CrB-type SrGe (space group Cmcm), (001) surface, 6.2 Å film by PBEsol → DOS within ~0.2 eV of E$_{F}$ 1.033 states/eV per atom
Ti$_{4}$PdS$_{8}$ (space group No. 12), S-site Cl (site 1 of 3), 1 in 16 by HSE06 (remark: doubtful: it includes the strain energy of another functional's geometry) → ΔE$_{sub}$ -0.3 eV
Ga$_{3}$PSb$_{2}$ (space group No. 146) by r2SCAN → unit-cell edge length a 7.203 Å, lattice constant c 20.61 Å
(110) Mg$_{4}$NbRh$_{5}$ surface (space group No. 123), 8.8 Å film by PET-OMAD-S (machine-learned potential) → surface formation energy 1.7 J m⁻²